Simulation summary

r²SCAN gives the F_O–Ga_Zr complex in monoclinic zirconia (charge 0, on the O site with 3 Zr at 2.05 to 2.16 Å, atom: Zr with 6 O at 2.04 to 2.25 Å and 1 F at 2.19 Å, 2.2 Å from the defect) a ground-state Bader charge of Zr of 2.68 e and a defect-induced change in the Bader charge on zirconium of 0.01 e.